Computed values

[harmonic transition-state theory on r2SCAN+rVV10//rev-vdW-DF2] reaction chd* → cyclo[CH2CHCHCHCHCH]* + H* on Mo(110) precovered with 2.3 (Cp) per nm², 1.75 nm² cell, chd: 1,3-cyclohexadiene (remark: the same calculation in rev-vdW-DF2 missed its lab check on clean surfaces' barriers; any barrier to entering the layer is left out; may be too fast, as any rise to the separated fragments isn't counted): log10 of the reaction probability per collision from the gas (300 °C, if the layer doesn't block it) = 0.0
[harmonic transition-state theory on rev-vdW-DF2] reaction Ir(CH2CHCHCH2)(Cp)* → Ir(CH2CHCCH2)(Cp)* + H* on Ir(111) precovered with 7.4 O per nm², 1.61 nm² cell (remark: this method missed its lab check on clean surfaces' barriers; any barrier to entering the layer is left out; may be too fast, as any rise to the separated fragments isn't counted): log10 of the reaction probability per collision from the gas (300 °C, if the layer doesn't block it) = 0.0
[harmonic transition-state theory on RPBE//rev-vdW-DF2] reaction Ru(C2H5)Cp(CO)2* → Ru(cyclo[CCHCHCHCH])(C2H5)(CO)2* + H* on Ru(0001) precovered with 7.5 NH per nm², 1.59 nm² cell (remark: the layer has a lower arrangement that the search missed; may be too fast, as any rise to the separated fragments isn't counted): log10 of the reaction probability per collision from the gas (300 °C, if the layer doesn't block it) = -22.8
[harmonic transition-state theory on RPBE//rev-vdW-DF2] the reaction Rh(MeCp)(chd)* → Rh(cyclo[CH2CHCHCHCHCH])(MeCp)* + H* on Rh(111) precovered with 7.6 CO per nm², 1.57 nm² cell, chd: 1,3-cyclohexadiene (remark: the barrier may be too high, as the path starts above the reactants' lowest state; any barrier to entering the layer is left out; may be too fast, as any rise to the separated fragments isn't counted): log10 of the reaction probability per collision from the gas (300 °C, if the layer doesn't block it) = -13.6